First-principles data

Compound	Case	Theory	Remark	Result
(101)-oriented α-cristobalite SiO2 with 4.9 single surface silanol groups per square nanometer	etch step (*O)3SiCl + HCl(g) + H2O(g) → (*O)2SiCl2 + *OH + H2O(g) (HCl breaking the Si-O back bond, with H2O as the proton's relay), cell area 1.63 nm²	transition-state theory on rev-vdW-DF2//r²SCAN+rVV10	r2SCAN+rVV10 missed its lab check on barriers; a higher saddle may lie on the way; a lower path may exist; a proton is already shared or passed in the adsorbed state	log10(k/s⁻¹) for barrier crossing from the adsorbed state at 25 °C -22.1; log10(k/s⁻¹) for barrier crossing from the adsorbed state at 250 °C -6.8; log10(k/s⁻¹) for barrier crossing from the adsorbed state at 600 °C 1.4
Ge(100)-(2×1), with one H on each dimer atom	reaction Ge-H* + ZnEt2 → Ge-Et* + ZnHEt (ligand's swap with surface hydrogen), 1.28 nm² cell	transition-state theory on HSE06-D3(BJ)//r²SCAN+rVV10	not checked against measurements	log10(k/s⁻¹) from the adsorbed state at 100 °C -7.5; log10(k/s⁻¹) from the adsorbed state at 200 °C -3.4; log10(k/s⁻¹) from the adsorbed state at 300 °C -0.7; log10(k/s⁻¹) from the adsorbed state at 400 °C 1.2
β-Si3N4(0001) with a mixed termination of 6.0 NH and 6.0 F per nm²	etch step (*N)SiF3 + HF(g) + NH3(g) → *NH + NH3(g) + SiF4(g) (HF breaking the last Si-N back bond, with NH3 as the proton's relay; once the site has reacted with 2 HF), cell area 1.50 nm²	transition-state theory on rev-vdW-DF2//r²SCAN+rVV10	r2SCAN+rVV10 missed its lab check on barriers	log₁₀ k, k in s⁻¹, for crossing the barrier from an intermediate at 25 °C -2.9; log₁₀ k, k in s⁻¹, for crossing the barrier from an intermediate at 250 °C 3.9; log₁₀ k, k in s⁻¹, for crossing the barrier from an intermediate at 600 °C 7.6